Computed values

DFT (r2SCAN) predicts that Cr5Ru3 intermetallic in P4/mmm, no. 123 has a ΔE_f of 0.28 eV/atom. DFT (LDA) predicts that the hafnium sulfide HfS in P6_3mc, no. 186 has a ΔE_f of -1.19 eV/atom. DFT (LDA) predicts that the zinc aluminum oxide Zn3AlO4 in I-42m, no. 121 has a ΔE_f of -1.93 eV/atom. DFT (LDA) gives CoPt2Ni in P4/mmm a ΔE_f of -0.05 eV/atom.